First-principles data

crystal; space group; system; functional; remark; result
amorphous In-Ga-Zn-O (In:Ga:Zn = 2:1:1); -; O atom (bonded to 2 In and 1 Ga at 1.83 to 2.15 Å), defect-free quenched configuration #7; r2SCAN with semicore states; "such values missed their lab check; a learned potential made the glass"; NQCC C_Q for ¹⁷O 4.59 MHz
AlEt3 adsorbed on amorphous SiO2 with 4.1 OH per nm²; -; coverage 0.69 per nm², reacted: split into AlC4H10 (on O) and C2H5 (on Si), 1 Al-C bond opened; ωB97M-V//r2SCAN+rVV10; "the same calculation in r2SCAN+rVV10 missed its lab check; one small patch, and a learned potential made the glass; counts from the monomer, though the vapour can be largely dimers; the surface is metastable, as it has a lower form; other products may be lower"; reactive adsorption energy relative to the gas-phase molecule (negative = exothermic) -1.92 eV
body-centred cubic Mo(110) / S / body-centred cubic Mo(110) stack with S at 12.5 × 10¹⁴ cm⁻²; -; stacking from bottom to top, close-packed rows parallel; r2SCAN + Landauer transport; "this method missed its lab check on sharp joins of pure metals; an idealized interface"; "RA product 2.14 fΩ m²; R̄ 71.2 %; ballistic Landauer conductance per unit area 0.3329 ×10¹⁵ S/m²"
otherwise hydrogen-terminated Si(110) surface; -; reaction Ge2H6(g) → GeH3* + GeH3* (dissociative adsorption) at two bonded surface atoms (bare Ge and bare Ge), surface supercell of 1.25 nm²; r2SCAN+rVV10; "other bonds change too; the product isn't quite the equation's"; ZPE correction to the reaction energy, separated reactants → product -0.02 eV
HfO2, tetragonal, S.G. P42/nmc, cation sites 3.12% Gd and 3.12% Ta; -; σ = 0, single SQS configuration, Hf30GdTaO64; r2SCAN+rVV10; "not checked against measurements; the cell is held, and may deform if free; the atoms moved further after the cell was relaxed, which leaves some stress"; mean high-frequency relative permittivity 4.76
the gas-phase dissociative ionization e⁻ + HNEtMe → NEtMe⁺ (rearranged) + H + 2 e⁻; -; parent molecule: ethylmethylamine; CCSD(T)//ωB97X-D3(BJ); -; thermodynamic threshold energy at 0 K 9.17 eV
H⁺ release from [Ga(NH3)2(H2O)4]³⁺ to form [Ga(NH3)2(OH)(H2O)3]²⁺ in aqueous solution; -; -; r2SCAN-D4/SMD//B3LYP-D4 with 12 explicit outer waters; "the same calculation in ωB97M-V/SMD missed its lab check; the method's mean absolute error on like measurements is 2.6 log units"; −log K_a at 25 °C 0.6
β-Si3N4(0001) functionalized with NH2 at 6.0/nm² and NH at 6.0/nm²; -; "band of the wag of NH2 bonded to two Si (mixed with the twist of NH2 bonded to two Si; one mode per cell) at the reacting site after the step N-H* + MoCl5 → N-MoCl4* + HCl, simulation cell of 1.5 nm²"; rev-vdW-DF2; "such values missed their lab check in r2SCAN+rVV10; the product may have lower forms"; band position (harmonic approximation) 1231 1/cm
SH adsorbate on the clean (111) surface of copper; -; molecularly adsorbed at 1.14 per nm²; r2SCAN+rVV10; this method missed its lab check; E_ad (negative values indicate attraction to the surface) -2.91 eV
zinc-blende BP; F-43m; As at an interstitial site (As_i), charge state -1; PBEsol; from a small supercell, whose images affect the defect strongly; "2nd shortest As-P interatomic distance around As 2.49 Å; As–P stretching force constant for the 2nd nearest P atom 4.9 eV/Å²; 3rd shortest As–P interatomic distance 2.55 Å; As–P bond-stretching force constant k (3rd closest P atom) 4.7 eV/Å²"
parallel-stacked bilayer GaS in the AbbA BccB configuration; -; site letters run upward through the stack, cations lowercase and anions uppercase; r2SCAN+rVV10; not checked against measurements; "valence band edge vs. the vacuum level above the top surface (at 0.17 of the way along Γ→K) -6.193 eV; proportion of the valence-band-edge state localised in layer 1 from the bottom 49 %; proportion of the valence-band-edge state localised in layer 2 from the bottom 51 %; CBM at M vs. vacuum (top surface) -3.814 eV; proportion of the conduction-band-edge state localised in layer 1 from the bottom 49 %; proportion of the conduction-band-edge state localised in layer 2 from the bottom 51 %"
4H-CSi; -; N incorporated on the C sublattice next to a C monovacancy (N_C–V_C), 4H polytype, charge -1, on the C site with 4 Si at 1.89 Å and the C site with 4 Si at 1.88 to 1.90 Å, atom: N with 3 Si at 1.79 Å, part of the defect; HSE06 ΔSCF on r2SCAN geometries; such values missed their lab check; N 1s BE shift referenced to the nitrogen-on-carbon defect with charge +1 -2.18 eV
amorphous In-Ga-Zn-O (In:Ga:Zn = 5:1:6); -; "In atom (with a share of the trapped electrons; neighbours O at 2.12, 2.13 and 2.28 Å; nearest metal Zn at 2.59 Å; 2.67 Å from the defect) at interstitial H (charge -1; as a hydroxyl; nearest metals In at 2.6 Å, Zn at 2.6 Å, In at 2.7 Å, Zn at 2.7 Å and In at 2.8 Å)"; LAK on r2SCAN geometries; "such values missed their lab check, which had only other elements; a learned potential made the glass; the structure isn't a minimum in HSE06; it may ionize in a larger cell; metals trap two of the electrons, and in HSE06 such forms are almost never as stable as charge +1"; "¹¹⁵In nuclear quadrupole coupling constant (C_Q) -341 MHz; asymmetry parameter of the nuclear quadrupole interaction 0.74"
single gas-phase pair of neutral Cl and Pt atoms; -; lowest state found, E_int/V_nn, with V_nn the nuclear repulsion energy; scalar-relativistic r2SCAN; "not checked against measurements; lacks spin-orbit coupling, which matters here"; "interatomic screening function at 1.6 Å separation 0.000291; interatomic screening function at 1.8 Å separation -0.000167; interatomic screening function at 2 Å separation -0.000356"
cubic BAs; F-43m; Mg migration by the interstitial mechanism, path: the lowest for long-range travel, charge +2; r²SCAN; not checked against measurements; "lowest eigenvalue of the saddle-point elastic dipole tensor relative to the orientation-averaged ground state (positive for lattice expansion) -5.8 eV; second-largest eigenvalue of the migration dipole tensor P_sad − ⟨P_gs⟩, ground state averaged over its orientations, positive sign for dilation 8.3 eV; max. principal value of the migration dipole tensor, transition state minus orientational average of the ground state (> 0 for expansion) 8.3 eV"
the reaction CCHCHCHCCC* → CCHCHCHC* + C2* on Al/Co-terminated CoAl(110); -; -; rev-vdW-DF2; -; "breaking C–C bond length in the transition state 1.86 Å; magnitude of the TS imaginary frequency with the slab atoms held fixed 358 1/cm; net adsorbate charge at the transition state from Bader analysis -2.82 e; ZPE correction to E_a,fwd -0.04 eV"
amorphous In-Ga-Zn-O (In:Ga:Zn = 5:1:3); -; "O atom (bonded to 1 In, 1 Ga and 2 Zn; 3.93 Å from the defect) at interstitial H (charge +1; as a hydroxyl; nearest metals Zn at 2.3 Å, Zn at 2.6 Å, In at 2.6 Å, In at 2.6 Å and Ga at 2.8 Å)"; r²SCAN; "not checked against measurements; a learned potential made the glass; without the cell's charged background, about 0.2 eV higher per unit of positive charge; with the core hole its sign may differ"; "initial-state O 1s core-level binding energy shift relative to the O average in the defect-free film -0.17 eV; initial-state chemical shift of the O 1s XPS binding energy from the same atom's defect-free value 0.06 eV"
freestanding (001)-oriented Hf0.5Zr0.5O2 thin film 8 cation layers thick, cut from the ferroelectric orthorhombic Pca2_1 phase; -; polar axis: c, ordering: alternate Hf/Zr planes, positive face: F⁻ added, negative face: O → F, count on each face: 1 per 26 Å² cell; r2SCAN+rVV10; "not checked against measurements; rough, as the bare film leaves this phase"; energy change ΔE on adding charges to the faces of the bare film by uptake of HF and loss of H2O (per pair, negative when favoured) -2.477 eV
SiH3F(ads) → SiH2F(ads) + H(ads) on Ti5Si3(0001) with mixed Si/Ti termination; -; -; harmonic transition-state theory on rev-vdW-DF2; "this method missed its lab check on barriers; the saddle has no imaginary mode on a rigid slab; the program warned about an electronic state; the barrier may be too low, as DFT didn't follow the whole path; it probably has a faster way to split; the saddle is mainly another motion than the bond's breaking"; base-10 logarithm of the reactive sticking coefficient at 300 °C 0.0
Si(100)-(2×1) with two H per dimer, one on each dimer atom; -; "reaction AcOH → OAc* + H* (by O-H scission, opening one of the surface's Si-Si bonds; AcOH = acetic acid), A = 1.18 nm², P = 10 Pa"; transition-state theory on ωB97M-V//r2SCAN+rVV10; "r2SCAN+rVV10 missed its lab check on sticking probabilities; with estimated vibrations"; log10[k(250 °C)/s⁻¹] for the adsorbed precursor state reacting -3.7
the aqueous oxidation of the Si-Si bond of Si(SiH3)2(OH)-SiH3 (a cluster model of silicon) by H2O2 with HF; -; 3 further explicit waters, etchant at 1 mol/L, its parts already together, one-step oxidation; ωB97M-V/SMD//B3LYP-D4; this method missed its lab check; "relative electronic energy of the pre-reactive complex (separated reactants set to zero) -29.0 kJ/mol; electronic energy of the transition state relative to the separated reactants (2 Si-O bonds form, Si-Si breaks, O-O breaks and 3 H transfers) 45.1 kJ/mol; electronic energy ΔE of the product complex referenced to the free reactants -561.3 kJ/mol"
amorphous In-Ga-Zn-O (In:Ga:Zn = 1:3:2); -; "O atom (bonded to 2 In, 1 Ga and 1 Zn; 3.35 Å from the defect) at interstitial H (charge -1; as H on metal; nearest metals Zn at 1.6 Å, In at 2.1 Å, Ga at 2.4 Å, Ga at 3.1 Å and Ga at 3.2 Å)"; r²SCAN; "such values missed their lab check; a learned potential made the glass; usually not the lowest form at this charge; includes a lasting rearrangement of the glass; the sign means little, as η is near 1"; "NQCC C_Q for ¹⁷O 3.88 MHz; asymmetry parameter of the nuclear quadrupole interaction 0.98"
reaction Co(acac)2* → Co(CH3C(O)CHC(CH2)O)(acac)* + H* on Co/Si-terminated CoSi(100); -; acac: acetylacetonate; rev-vdW-DF2; -; "d(C–H) at the transition state for the bond being cleaved 1.59 Å; magnitude of the TS imaginary frequency with the slab atoms held fixed 792 1/cm; net adsorbate charge at the transition state from Bader analysis -0.61 e; ZPE correction to E_a,fwd -0.12 eV"
gas-phase dissociative attachment (e + SnF(OH) → OH + SnF⁻); -; -; B2GP-PLYP-D3(BJ)//ωB97X-D3(BJ); not checked against measurements; thermodynamic threshold energy at 0 K 3.07 eV